Computed values

Calculations on the Cl-Ti pair (Cl_C–Ti_Si) in 4H-SiC (4H polytype, charge -1, spin 1, on the quasi-cubic site of C and the quasi-cubic site of Si, about Cs symmetry, nucleus: Cl with 2 Si at 2.22 Å and 1 Ti at 2.37 Å, part of the defect, 2.37 Å from the atom with the most spin) with hybrid DFT (HSE06) yield a ³⁵Cl NQCC of 21.9 MHz, an asymmetry of the EFG tensor of 0.70, a ∫(ρ↑ − ρ↓) dV over the atom's Voronoi cell of 0.075 electrons, an integrated s spin density inside the atomic PAW sphere of -0.001 electrons, an integrated p spin density inside the atomic PAW sphere of -0.016 electrons and a Nd↑ − Nd↓ in the atom's PAW sphere of 0.028 electrons.
With hybrid DFT (HSE06), we obtain for the Cl-Mg pair (Cl_O–Mg_Zr) in m-ZrO2 (charge 0, spin 1/2, on the O site with 3 Zr at a mean 2.09 Å, about C1 symmetry, nucleus: Cl with 1 Mg at 2.34 Å, 3 Zr at 2.49 to 3.26 Å and 1 O at 2.50 Å, part of the defect, 2.5 Å from the atom with the most spin) (remark: this charge is never the stable one) a ³⁵Cl NQCC of -16.3 MHz, an asymmetry of the EFG tensor of 0.83, a ∫(ρ↑ − ρ↓) dV over the atom's Voronoi cell of 0.104 electrons, an integrated s spin density inside the atomic PAW sphere of 0.007 electrons, an integrated p spin density inside the atomic PAW sphere of 0.083 electrons and a Nd↑ − Nd↓ in the atom's PAW sphere of 0.003 electrons.
With DD-PBE0 on HSE06 geometries, we obtain for the Cl-Ga pair (Cl_O–Ga_Al) in alpha-Al2O3 in #167 (charge +2, spin 1/2, about C1 symmetry, nucleus: Cl with 3 Al at 2.14 to 2.27 Å and 1 Ga at 2.33 Å, part of the defect, 2.76 Å from the atom with the most spin) a ³⁵Cl NQCC of 14.0 MHz and a ∫(ρ↑ − ρ↓) dV over the atom's Voronoi cell of 0.005 electrons.